Simulation summary

Compound  System  Functional  Remark  Result
AlN  P substituting for Al, charge -3, spin 1/2, about C1 symmetry, nucleus: Al with 4 N at 1.86 to 1.96 Å and 1 P at 2.43 Å, 2.43 Å from the atom with the most spin  DD-PBE0 on HSE06 geometries  this charge is never the stable one; the isotropic part lacks core polarization  isotropic ²⁷Al hyperfine coupling a 29.7 MHz; axial ²⁷Al hyperfine coupling b (A∥ = a + 2b) 9.00 MHz
a-SiO2 with a surface OH coverage of 4.1 per nm²  reaction [C4H11O2Si]* + Ru(tmm)(CO)3 → [C4H11O2Si]Ru(tmm)(CO)2* + CO (Ru(tmm)(CO)3 = tricarbonyl(trimethylenemethane)ruthenium) at a full inhibitor layer of butyltrihydroxysilane (bound by Si(nBu)(OH)3 + H* → SiC4H11O2* + H2O; 2.8 per nm²), surface cell area 1.45 nm²  r2SCAN+rVV10  not checked against measurements; one patch of a glass that a learned potential made; the separated products may be too high; the slab has a lower form  reaction energy (from the separated reactants to the separated products) 0.93 eV